Simulation summary

Q: What does r2SCAN+rVV10 give for CdIn (P4/mmm, No. 123)?
A: The net moment is 0.0 μB/atom.